Relaxed structures from a DFT study of interstitial O near the interface of SiO2 on the polar faces of 4H-SiC

They can include metastable forms and reference structures, such as a clean host or a free molecule. Learned potentials proposed many of the starting structures, and made any amorphous part.

A periodic cell (C91H8O64Si120, charge -1, net moment 1 μB), relaxed in r2SCAN:
283
Lattice="11.0972 0 0 -0.4268 11.089 0 -0.8096 0.6209 25.9901" pbc="T T T"
C 4.062 4.636 0.48
C 4.928 1.634 0.616
C 3.172 7.626 0.602
C 10.847 0.104 0.731
C 7.96 1.035 0.703
C 1.882 2.38 0.723
C 7.033 3.888 0.745
C 0.971 5.299 0.703
C 6.162 6.863 0.669
C 8.28 9.019 0.675
C 2.315 10.557 0.725
C 10.01 3.048 0.755
C 9.182 6.063 0.793
C 0.182 8.284 0.777
C 5.304 9.812 0.751
Si 2.754 5.855 1.147
Si 3.621 2.897 1.208
Si 7.036 10.314 1.243
Si 1.454 0.658 1.347
Si 6.597 2.172 1.317
Si 5.741 5.131 1.267
Si 7.855 7.317 1.335
Si 4.881 8.083 1.31
Si 1.894 8.816 1.319
Si 4.033 11.038 1.331
Si 0.601 3.574 1.356
Si 8.735 4.315 1.369
Si -0.226 6.581 1.417
Si 9.984 9.494 1.358
Si 9.631 1.359 1.469
C 3.615 2.9 3.124
C 2.75 5.849 3.091
C 1.461 0.664 3.219
C 6.598 2.147 3.196
C 0.609 3.605 3.226
C 8.734 4.356 3.236
C 5.731 5.115 3.158
C 7.876 7.316 3.215
C 4.882 8.067 3.189
C 1.902 8.804 3.203
C 10.001 9.517 3.238
C 7.04 10.303 3.155
C 4.035 11.03 3.202
C 9.604 1.382 3.3
C -0.223 6.569 3.269
Si 6.177 0.421 3.824
Si 3.178 1.171 3.815
Si 5.314 3.39 3.802
Si 2.328 4.135 3.78
Si 7.436 5.59 3.839
Si 4.449 6.337 3.804
Si 1.496 7.073 3.835
Si 6.593 8.569 3.821
Si 3.607 9.299 3.838
Si 0.211 1.892 3.899
Si 8.304 2.63 3.864
Si 10.442 4.84 3.876
Si 9.582 7.802 3.876
Si 0.62 10.026 3.862
Si 8.726 10.748 3.88
C 6.189 0.399 5.699
C 3.168 1.165 5.695
C 8.305 2.629 5.731
C 5.319 3.393 5.681
C 2.322 4.145 5.664
C 7.442 5.592 5.732
C 4.456 6.339 5.711
C 1.492 7.077 5.732
C 6.594 8.56 5.722
C 3.61 9.295 5.718
C 0.203 1.896 5.776
C 10.438 4.849 5.755
C 9.585 7.806 5.759
C 0.624 10.03 5.758
C 8.729 10.752 5.763
Si 6.572 2.128 6.329
Si 3.601 2.902 6.283
Si 5.728 5.1 6.348
Si 4.046 11.04 6.338
Si 1.492 0.671 6.388
Si 9.579 1.397 6.376
Si 0.643 3.63 6.364
Si 8.723 4.352 6.364
Si 2.761 5.841 6.363
Si -0.215 6.576 6.364
Si 7.865 7.322 6.358
Si 4.883 8.066 6.359
Si 1.916 8.803 6.377
Si 10.016 9.532 6.392
Si 7.017 10.276 6.381
C 3.539 2.96 8.112
C 6.644 2.13 8.192
C 8.727 4.354 8.248
C 5.726 5.093 8.246
C -0.211 6.581 8.245
C 7.864 7.328 8.239
C 4.037 10.959 8.211
C 1.5 0.675 8.291
C 9.588 1.386 8.255
C 0.639 3.629 8.251
C 2.76 5.849 8.271
C 4.894 8.055 8.261
C 1.911 8.802 8.275
C 10.017 9.537 8.28
C 7.017 10.28 8.286
Si 4.862 1.671 8.438
Si 10.04 3.105 8.846
Si 6.991 3.83 8.843
Si 9.163 6.107 8.826
Si 7.874 0.927 8.913
Si 1.94 2.421 8.91
Si 4.017 4.581 8.902
Si 1.059 5.343 8.904
Si 6.162 6.816 8.886
Si 3.192 7.567 8.908
Si 0.206 8.302 8.895
Si 8.299 9.046 8.902
Si 5.302 9.787 8.916
Si 2.364 10.527 8.913
Si -0.646 11.271 8.905
O 4.535 1.954 10.009
C 10.059 3.093 10.719
C 6.98 3.818 10.713
C 9.164 6.109 10.684
C 7.886 0.921 10.846
C 4.034 4.585 10.849
C 1.055 5.341 10.825
C 6.169 6.812 10.796
C 3.197 7.56 10.828
C 0.202 8.296 10.795
C 8.302 9.042 10.806
C 5.313 9.779 10.843
C 2.357 10.531 10.823
C -0.647 11.273 10.808
C 1.933 2.416 10.856
Si 8.732 4.341 11.121
C 4.91 1.626 11.33
Si 1.498 0.682 11.425
Si 5.766 5.071 11.408
Si -0.252 6.56 11.4
Si 7.885 7.292 11.394
Si 1.908 8.799 11.428
Si 10.023 9.543 11.402
Si 9.604 1.421 11.459
Si 0.615 3.62 11.467
Si 2.767 5.834 11.468
Si 4.906 8.046 11.47
Si 7.025 10.276 11.454
Si 6.674 2.164 11.592
Si 4.028 10.931 11.615
Si 3.585 2.92 11.656
C 8.741 4.328 12.853
C 1.494 0.679 13.297
C 5.817 5.07 13.307
C -0.28 6.537 13.309
C 7.906 7.267 13.299
C 1.884 8.795 13.314
C 10.024 9.557 13.28
C 0.566 3.63 13.434
C 2.778 5.858 13.388
C 4.92 8.043 13.43
C 7.028 10.272 13.353
C 9.599 1.449 13.453
C 6.662 2.174 13.516
C 4.022 10.941 13.517
C 3.558 2.953 13.615
Si 7.644 5.436 13.822
Si 10.205 4.8 13.867
Si 4.55 6.291 13.948
Si 1.421 7.075 13.915
Si 9.6 7.814 13.862
Si 0.624 10.044 13.906
Si 8.739 10.774 13.948
Si 6.186 0.405 14.035
Si 3.168 1.145 14.035
Si 0.235 1.875 14.011
Si 8.387 2.883 13.951
Si 5.357 3.416 14.045
Si 6.664 8.517 13.979
Si 2.227 4.211 14.113
Si 3.556 9.192 14.086
C 8.756 4.431 15.182
H 1.259 7.153 15.364
O 9.539 7.945 15.499
O 4.761 6.167 15.59
O 6.986 8.555 15.62
O 0.658 10.205 15.561
O 8.738 10.514 15.587
O 2.952 1.003 15.666
O 0.427 1.661 15.682
O 5.55 3.649 15.676
O 1.911 4.529 15.717
O 3.308 8.902 15.697
O 5.645 11.459 15.652
Si 8.484 9.002 16.147
Si 1.512 0.536 16.256
H 8.749 4.491 16.267
Si 5.164 4.936 16.573
H 10.401 1.772 17.103
Si 2.362 5.139 17.149
Si 6.222 0.736 17.196
O 2.41 6.753 17.182
Si 3.069 8.236 17.162
O 7.445 1.78 17.336
O 3.846 4.566 17.439
O 6.233 5.325 17.719
O 8.732 8.954 17.722
O 4.884 1.459 17.776
O 4.54 8.168 17.822
O 1.191 11.506 17.862
O 10.018 1.559 17.967
O 6.075 10.411 17.954
O 2.1 9.121 18.114
Si 8.601 2.163 18.396
O 1.473 4.57 18.377
O 8.697 3.785 18.536
O 8.931 6.486 18.725
Si 5.559 9.059 18.687
Si 8.373 7.992 18.964
Si 1.464 10.335 18.972
O 6.763 8.065 19.101
Si 4.549 2.213 19.173
O 2.984 2.589 19.309
Si 5.864 5.048 19.31
O 5.474 3.488 19.448
Si 8.688 5.081 19.508
Si 1.872 3.687 19.687
O 0.046 10.011 19.663
O 8.156 1.454 19.783
H 4.814 5.928 19.814
O 4.8 9.528 20.021
O 0.521 2.977 20.236
O 7.22 5.229 20.18
O 2.476 10.691 20.211
O 4.966 1.152 20.313
O 9.032 8.595 20.298
O 9.803 4.871 20.651
Si 4.033 10.763 20.703
Si 10.078 9.698 20.834
O 2.43 4.64 20.904
Si 8.658 1.173 21.287
Si -0.527 3.605 21.316
O 9.249 10.999 21.322
O 9.497 2.489 21.739
O 1.04 6.703 21.743
O -0.236 9.035 22.085
O 7.337 0.93 22.207
Si 1.641 5.257 22.186
O 4.505 10.668 22.249
O 0.398 4.23 22.515
Si 0.187 7.64 22.755
Si 5.616 11.528 23.076
O 9.954 6.799 23.185
O 2.523 5.538 23.509
O 5.223 1.589 23.821
O 1.138 7.913 24.039
O 8.832 4.458 24.071
O 4.08 3.704 24.188
O 3.934 8.178 24.242
O 6.674 8.251 24.241
O 2.62 1.575 24.331
O 9.772 2.032 24.296
O 5.081 5.989 24.284
O 2.381 10.11 24.3
O 8.705 10.375 24.3
O 6.161 10.657 24.306
O -0.004 11.234 24.301
Si 9.582 5.876 24.454
Si 3.677 5.183 24.596
Si 4.063 2.212 24.732
Si 2.442 8.559 24.749
Si 5.323 7.513 24.796
Si 7.319 9.666 24.818
Si 1.496 11.314 24.877
Si 9.631 11.622 24.864
Si 8.799 3.12 25.023
O 7.45 2.135 25.292
O -0.099 5.67 25.261
O 8.535 6.76 25.331
H 0.989 3.014 25.619
H 6.261 4.5 25.64
H 4.462 10.437 25.649
H -0.652 8.857 25.673

A periodic cell (C91H8O64Si120, charge -1, net moment 1 μB), relaxed in r2SCAN:
283
Lattice="11.0972 0 0 -0.4268 11.089 0 -0.8096 0.6209 25.9901" pbc="T T T"
C 4.063 4.632 0.48
C 4.929 1.63 0.616
C 3.173 7.618 0.6
C 10.848 0.099 0.73
C 7.962 1.031 0.704
C 1.884 2.375 0.726
C 7.036 3.884 0.743
C 0.973 5.294 0.706
C 6.164 6.857 0.664
C 8.281 9.014 0.672
C 5.305 9.807 0.748
C 2.315 10.551 0.722
C 10.014 3.044 0.758
C 9.184 6.058 0.793
C 0.181 8.277 0.773
Si 2.755 5.848 1.15
Si 3.623 2.894 1.209
Si 7.037 10.309 1.24
Si 1.455 0.652 1.346
Si 6.598 2.169 1.315
Si 5.744 5.126 1.266
Si 7.856 7.312 1.333
Si 4.883 8.076 1.304
Si 1.892 8.809 1.313
Si 4.033 11.034 1.329
Si 0.605 3.57 1.361
Si 8.738 4.31 1.369
Si -0.225 6.576 1.417
Si 9.984 9.489 1.356
Si 9.633 1.354 1.469
C 3.619 2.896 3.125
C 2.752 5.839 3.097
C 1.462 0.659 3.218
C 6.599 2.146 3.195
C 0.616 3.601 3.234
C 8.737 4.352 3.236
C 5.733 5.11 3.157
C 7.878 7.312 3.213
C 4.885 8.059 3.18
C 1.899 8.795 3.195
C 10.001 9.513 3.236
C 7.041 10.3 3.151
C 4.035 11.025 3.2
C 9.605 1.378 3.3
C -0.222 6.564 3.268
Si 6.179 0.418 3.818
Si 3.178 1.171 3.814
Si 5.314 3.387 3.805
Si 2.337 4.123 3.796
Si 7.439 5.587 3.839
Si 4.452 6.332 3.802
Si 1.497 7.065 3.834
Si 6.593 8.565 3.817
Si 3.605 9.285 3.82
Si 0.212 1.887 3.901
Si 8.305 2.626 3.863
Si 10.446 4.836 3.878
Si 9.583 7.798 3.876
Si 0.621 10.021 3.859
Si 8.726 10.744 3.879
C 6.186 0.399 5.69
C 3.169 1.162 5.694
C 8.307 2.628 5.73
C 5.323 3.395 5.687
C 2.341 4.125 5.692
C 7.446 5.592 5.732
C 4.458 6.334 5.709
C 1.492 7.066 5.73
C 6.592 8.56 5.72
C 3.604 9.27 5.689
C 0.203 1.891 5.777
C 10.444 4.844 5.757
C 9.586 7.804 5.758
C 0.625 10.025 5.756
C 8.727 10.75 5.762
Si 6.573 2.13 6.325
Si 3.63 2.877 6.333
Si 5.732 5.102 6.348
Si 4.035 11.006 6.288
Si 1.492 0.667 6.388
Si 9.579 1.395 6.376
Si 0.649 3.623 6.369
Si 8.727 4.351 6.363
Si 2.766 5.834 6.367
Si -0.214 6.572 6.364
Si 7.865 7.323 6.357
Si 4.882 8.061 6.353
Si 1.914 8.793 6.372
Si 10.015 9.531 6.391
Si 7.013 10.278 6.379
C 4.016 10.916 8.117
C 6.642 2.145 8.187
C 3.583 2.931 8.207
C 8.731 4.359 8.247
C 5.73 5.103 8.246
C -0.211 6.581 8.245
C 7.864 7.335 8.238
C 1.499 0.674 8.292
C 9.585 1.389 8.255
C 0.648 3.626 8.255
C 2.764 5.845 8.273
C 4.892 8.055 8.258
C 1.905 8.796 8.27
C 10.014 9.539 8.28
C 7.009 10.288 8.285
Si 4.88 1.618 8.435
Si 10.041 3.107 8.846
Si 6.994 3.84 8.84
Si 9.164 6.113 8.825
Si 7.866 0.936 8.914
Si 1.94 2.413 8.923
Si 4.029 4.595 8.914
Si 1.061 5.343 8.904
Si 6.162 6.826 8.886
Si 3.191 7.569 8.908
Si 0.203 8.303 8.895
Si 8.293 9.055 8.902
Si 5.284 9.796 8.904
Si 2.368 10.523 8.901
Si -0.649 11.273 8.905
O 4.754 1.232 10.013
C 10.058 3.1 10.718
C 6.984 3.84 10.71
C 9.163 6.122 10.683
C 7.867 0.939 10.848
C 4.037 4.609 10.845
C 1.054 5.348 10.824
C 6.165 6.832 10.796
C 3.193 7.572 10.828
C 0.199 8.304 10.795
C 8.295 9.056 10.805
C 5.296 9.803 10.847
C 2.353 10.533 10.827
C -0.655 11.283 10.808
C 1.937 2.417 10.852
Si 8.735 4.356 11.12
C 4.895 1.69 11.343
Si 1.495 0.681 11.425
Si 5.771 5.092 11.41
Si -0.253 6.569 11.399
Si 7.882 7.306 11.394
Si 1.904 8.809 11.433
Si 10.018 9.551 11.402
Si 9.593 1.431 11.459
Si 0.614 3.625 11.462
Si 2.764 5.851 11.464
Si 4.899 8.068 11.475
Si 7.01 10.29 11.452
Si 6.666 2.196 11.595
Si 3.57 2.96 11.649
Si 4.019 10.976 11.625
C 8.741 4.335 12.852
C 1.491 0.682 13.297
C 5.819 5.079 13.309
C -0.283 6.541 13.308
C 7.904 7.276 13.299
C 1.878 8.794 13.32
C 10.02 9.565 13.28
C 0.569 3.632 13.43
C 2.779 5.86 13.384
C 4.916 8.047 13.434
C 7.021 10.281 13.352
C 9.595 1.456 13.453
C 6.66 2.185 13.518
C 4.011 10.929 13.538
C 3.569 2.949 13.592
Si 7.646 5.445 13.823
Si 10.205 4.806 13.865
Si 1.419 7.076 13.915
Si 9.599 7.821 13.861
Si 0.622 10.048 13.908
Si 8.733 10.781 13.948
Si 6.175 0.41 14.034
Si 3.167 1.141 14.035
Si 0.232 1.877 14.01
Si 8.386 2.891 13.951
Si 5.362 3.425 14.045
Si 4.549 6.297 13.951
Si 6.66 8.525 13.98
Si 2.232 4.211 14.102
Si 3.55 9.192 14.098
C 8.758 4.438 15.181
H 1.259 7.139 15.365
O 9.538 7.951 15.499
O 4.754 6.169 15.593
O 6.984 8.56 15.62
O 0.661 10.213 15.562
O 8.734 10.52 15.586
O 6.077 0.382 15.653
O 2.943 1.031 15.668
O 0.417 1.664 15.681
O 5.536 3.653 15.676
O 1.934 4.515 15.711
O 3.298 8.89 15.707
Si 8.482 9.008 16.147
Si 1.508 0.546 16.258
H 8.754 4.498 16.267
Si 5.16 4.94 16.577
H 10.392 1.772 17.096
Si 2.362 5.132 17.149
Si 6.22 0.737 17.198
O 2.399 6.746 17.187
Si 3.059 8.229 17.171
O 7.441 1.783 17.345
O 3.848 4.571 17.451
O 6.235 5.325 17.72
O 8.731 8.957 17.722
O 4.881 1.459 17.778
O 4.529 8.163 17.833
O 1.192 11.508 17.862
O 10.016 1.561 17.964
O 6.068 10.408 17.951
O 2.089 9.115 18.12
Si 8.601 2.165 18.399
O 1.467 4.556 18.369
O 8.699 3.787 18.538
O 8.931 6.489 18.728
Si 5.554 9.057 18.688
Si 8.371 7.995 18.964
Si 1.461 10.337 18.974
O 6.761 8.064 19.098
Si 4.55 2.213 19.176
O 2.984 2.586 19.313
Si 5.864 5.048 19.311
O 5.475 3.487 19.45
Si 8.688 5.083 19.51
Si 1.868 3.682 19.685
O 0.042 10.02 19.667
O 8.16 1.454 19.787
H 4.815 5.928 19.815
O 4.803 9.53 20.025
O 0.518 2.973 20.238
O 7.221 5.23 20.181
O 2.476 10.691 20.21
O 4.967 1.153 20.315
O 9.027 8.601 20.298
O 9.804 4.873 20.652
Si 4.033 10.764 20.705
Si 10.075 9.701 20.837
O 2.426 4.641 20.898
Si 8.657 1.174 21.291
Si -0.528 3.605 21.318
O 9.249 11.001 21.331
O 9.495 2.492 21.742
O 1.04 6.702 21.74
O -0.239 9.033 22.086
O 7.335 0.931 22.209
Si 1.641 5.257 22.183
O 4.501 10.669 22.252
O 0.399 4.23 22.514
Si 0.186 7.637 22.754
Si 5.616 11.527 23.078
O 9.955 6.795 23.185
O 2.525 5.537 23.505
O 5.226 1.588 23.827
O 1.138 7.909 24.037
O 8.835 4.453 24.073
O 4.075 3.7 24.186
O 3.936 8.172 24.24
O 6.675 8.246 24.237
O 2.621 1.569 24.33
O 9.777 2.029 24.296
O 5.082 5.982 24.28
O 2.383 10.104 24.3
O 8.706 10.372 24.298
O 6.161 10.652 24.305
O -0.003 11.228 24.299
Si 9.584 5.872 24.456
Si 3.677 5.179 24.594
Si 4.062 2.208 24.732
Si 2.443 8.552 24.748
Si 5.325 7.507 24.792
Si 7.32 9.661 24.815
Si 1.497 11.308 24.875
Si 9.633 11.617 24.863
Si 8.804 3.116 25.025
O 7.455 2.131 25.293
O -0.098 5.666 25.263
O 8.536 6.756 25.331
H 0.989 3.012 25.621
H 6.265 4.497 25.639
H 4.462 10.435 25.646
H -0.658 8.849 25.668

A periodic cell (C91H8O64Si120, charge -2), relaxed in r2SCAN:
283
Lattice="11.0972 0 0 -0.4268 11.089 0 -0.8096 0.6209 25.9901" pbc="T T T"
C 4.061 4.639 0.479
C 4.928 1.636 0.616
C 3.172 7.628 0.604
C 10.844 0.106 0.729
C 7.958 1.038 0.703
C 1.881 2.382 0.721
C 7.032 3.891 0.744
C 0.971 5.301 0.706
C 6.162 6.867 0.667
C 8.281 9.019 0.671
C 5.304 9.814 0.749
C 2.314 10.559 0.724
C 10.01 3.05 0.756
C 9.181 6.064 0.797
C 0.183 8.286 0.78
Si 3.619 2.899 1.214
Si 2.753 5.857 1.155
Si 7.036 10.315 1.245
Si 1.451 0.661 1.347
Si 6.597 2.175 1.323
Si 5.741 5.135 1.27
Si 7.854 7.319 1.339
Si 4.881 8.087 1.317
Si 1.894 8.819 1.328
Si 4.033 11.04 1.338
Si 0.602 3.576 1.362
Si 8.733 4.316 1.376
Si -0.226 6.583 1.423
Si 9.983 9.496 1.363
Si 9.628 1.361 1.474
C 3.615 2.902 3.124
C 2.749 5.851 3.093
C 7.04 10.304 3.149
C 1.457 0.666 3.213
C 6.597 2.149 3.196
C 0.609 3.607 3.228
C 8.732 4.356 3.24
C 5.729 5.12 3.153
C 7.876 7.318 3.216
C 4.881 8.071 3.192
C 1.904 8.807 3.207
C 10 9.519 3.238
C 4.035 11.033 3.202
C 9.601 1.384 3.302
C -0.223 6.57 3.271
Si 6.178 0.421 3.831
Si 3.175 1.172 3.821
Si 5.314 3.394 3.808
Si 2.33 4.135 3.792
Si 7.434 5.591 3.844
Si 4.45 6.34 3.809
Si 1.497 7.075 3.841
Si 6.592 8.572 3.826
Si 0.21 1.893 3.904
Si 8.297 2.63 3.88
Si 10.441 4.841 3.882
Si 9.582 7.804 3.881
Si 3.608 9.306 3.854
Si 0.62 10.03 3.866
Si 8.723 10.75 3.885
C 6.201 0.389 5.69
C 3.152 1.165 5.685
C 8.29 2.626 5.741
C 5.32 3.408 5.673
C 2.329 4.14 5.67
C 7.442 5.593 5.734
C 4.457 6.344 5.713
C 1.493 7.08 5.733
C 6.596 8.56 5.724
C 3.615 9.313 5.728
C 0.2 1.896 5.778
C 10.438 4.849 5.758
C 9.585 7.808 5.761
C 0.624 10.032 5.76
C 8.73 10.752 5.765
Si 3.629 2.876 6.306
Si 5.728 5.101 6.348
Si 1.492 0.672 6.388
Si 9.572 1.401 6.378
Si 6.518 2.113 6.363
Si 0.647 3.63 6.366
Si 8.717 4.345 6.367
Si 2.762 5.838 6.364
Si -0.214 6.577 6.366
Si 7.864 7.321 6.361
Si 4.88 8.075 6.361
Si 1.924 8.811 6.38
Si 10.018 9.534 6.394
Si 7.016 10.278 6.382
Si 4.06 11.1 6.374
C 3.515 2.984 8.128
C 6.662 2.132 8.221
C 5.725 5.091 8.249
C -0.211 6.582 8.247
C 7.865 7.329 8.242
C 4.035 10.943 8.243
C 1.503 0.676 8.295
C 9.593 1.383 8.257
C 0.63 3.631 8.252
C 8.725 4.359 8.251
C 2.759 5.86 8.271
C 4.898 8.052 8.263
C 1.907 8.805 8.276
C 10.017 9.536 8.284
C 7.018 10.28 8.29
Si 4.856 1.677 8.373
Si 10.033 3.105 8.842
Si 6.995 3.826 8.847
Si 9.164 6.106 8.823
Si 7.877 0.931 8.918
Si 1.936 2.429 8.91
Si 4.009 4.586 8.902
Si 1.062 5.341 8.9
Si 6.162 6.813 8.883
Si 3.193 7.576 8.903
Si 0.207 8.302 8.891
Si 8.298 9.048 8.902
Si 5.298 9.785 8.921
Si 2.369 10.525 8.917
Si -0.642 11.272 8.902
O 4.52 1.977 9.986
C 10.059 3.092 10.72
C 6.981 3.821 10.719
C 9.166 6.108 10.685
C 4.036 4.59 10.849
C 1.057 5.34 10.826
C 6.172 6.81 10.798
C 3.199 7.561 10.829
C 0.204 8.294 10.796
C 8.305 9.04 10.81
C 2.354 10.529 10.828
C -0.644 11.271 10.81
C 7.894 0.915 10.852
C 1.929 2.413 10.856
C 5.32 9.772 10.85
Si 8.733 4.34 11.12
C 4.919 1.616 11.3
Si 1.499 0.681 11.424
Si 5.767 5.071 11.407
Si -0.25 6.559 11.397
Si 7.886 7.291 11.392
Si 1.909 8.799 11.426
Si 10.025 9.542 11.4
Si 9.607 1.419 11.455
Si 0.616 3.618 11.462
Si 2.769 5.834 11.464
Si 4.909 8.044 11.468
Si 7.028 10.274 11.455
Si 6.675 2.159 11.576
Si 3.597 2.909 11.615
Si 4.032 10.93 11.6
C 8.744 4.329 12.854
C 1.494 0.678 13.3
C 5.82 5.07 13.311
C -0.278 6.535 13.311
C 7.908 7.266 13.302
C 1.886 8.793 13.316
C 10.026 9.556 13.283
C 0.568 3.629 13.436
C 2.78 5.857 13.388
C 4.923 8.041 13.434
C 7.031 10.27 13.36
C 9.601 1.448 13.457
C 6.662 2.172 13.508
C 4.025 10.942 13.51
C 3.563 2.949 13.598
Si 7.645 5.435 13.823
Si 8.387 2.881 13.945
Si 10.207 4.798 13.867
Si 4.551 6.289 13.947
Si 1.424 7.073 13.912
Si 9.603 7.813 13.86
Si 0.627 10.043 13.905
Si 8.742 10.774 13.948
Si 6.187 0.406 14.025
Si 3.172 1.147 14.025
Si 0.237 1.875 14.01
Si 5.356 3.412 14.033
Si 6.667 8.515 13.98
Si 2.235 4.205 14.1
Si 3.559 9.194 14.079
C 8.758 4.429 15.182
H 1.262 7.149 15.363
O 9.543 7.943 15.501
O 6.07 0.374 15.648
O 4.756 6.163 15.594
O 6.989 8.553 15.625
O 0.664 10.203 15.563
O 8.742 10.515 15.59
O 2.958 1.006 15.662
O 0.428 1.659 15.687
O 5.543 3.64 15.671
O 1.928 4.52 15.713
O 3.312 8.906 15.698
Si 8.488 9.002 16.144
Si 1.519 0.536 16.249
H 8.751 4.488 16.268
Si 5.165 4.927 16.566
H 10.399 1.757 17.088
Si 2.369 5.135 17.141
Si 6.22 0.738 17.189
O 2.416 6.749 17.183
Si 3.071 8.234 17.155
O 7.443 1.782 17.338
O 3.853 4.564 17.447
O 6.238 5.315 17.713
O 8.737 8.954 17.721
O 4.884 1.462 17.775
O 4.54 8.167 17.823
O 1.2 11.503 17.859
O 10.02 1.562 17.959
O 6.073 10.414 17.951
O 2.102 9.113 18.116
Si 8.604 2.161 18.392
O 1.476 4.569 18.371
O 8.699 3.783 18.54
O 8.932 6.486 18.727
Si 5.56 9.06 18.682
Si 8.375 7.994 18.96
Si 1.467 10.333 18.967
O 6.766 8.068 19.098
Si 4.549 2.213 19.172
O 2.984 2.588 19.312
Si 5.863 5.046 19.302
O 5.472 3.487 19.456
Si 8.686 5.081 19.508
Si 1.871 3.69 19.683
O 0.049 10.012 19.662
O 8.162 1.45 19.78
H 4.815 5.93 19.803
O 4.804 9.53 20.019
O 0.519 2.981 20.231
O 7.217 5.231 20.176
O 2.478 10.687 20.208
O 4.965 1.152 20.31
O 9.034 8.595 20.296
O 9.8 4.873 20.654
Si 4.036 10.762 20.702
Si 10.081 9.697 20.833
O 2.428 4.642 20.901
Si 8.659 1.171 21.286
Si -0.527 3.606 21.316
O 9.252 10.998 21.32
O 9.499 2.488 21.734
O 1.037 6.7 21.743
O -0.234 9.032 22.083
O 7.335 0.931 22.201
Si 1.643 5.257 22.188
O 4.507 10.668 22.247
O 0.4 4.227 22.512
Si 0.187 7.638 22.76
Si 5.616 11.531 23.078
O 9.952 6.799 23.186
O 2.526 5.536 23.506
O 5.219 1.593 23.815
O 1.141 7.912 24.037
O 8.836 4.457 24.068
O 4.08 3.706 24.186
O 3.933 8.182 24.241
O 6.67 8.255 24.234
O 2.621 1.575 24.329
O 9.769 2.033 24.293
O 5.078 5.994 24.278
O 2.374 10.111 24.298
O 8.704 10.377 24.293
O 6.163 10.66 24.303
O -0.005 11.239 24.298
Si 9.579 5.877 24.46
Si 3.678 5.184 24.602
Si 4.062 2.214 24.737
Si 5.321 7.517 24.798
Si 2.442 8.563 24.757
Si 7.32 9.666 24.82
Si 1.494 11.316 24.881
Si 9.629 11.623 24.867
Si 8.799 3.121 25.027
O 7.447 2.14 25.289
O -0.1 5.678 25.261
O 8.528 6.757 25.331
H 0.987 3.019 25.617
H 6.263 4.502 25.64
H 4.458 10.44 25.648
H -0.65 8.859 25.675
